Computed values

CaYPt₄In₂ (space group P6̄m2, no. 187); r2SCAN meta-GGA; electron occupation of the 4d subshell per yttrium atom: 2.0; centre of gravity of the occupied Y 4d states with respect to the Fermi energy: -2.96 eV; electron occupation of the 5d subshell per platinum atom: 9.1; centre of gravity of the occupied Pt 5d states with respect to the Fermi energy: -3.07 eV; electron occupation of the 5s subshell per indium atom: 1.3; centre of gravity of the occupied In 5s states with respect to the Fermi energy: -6.08 eV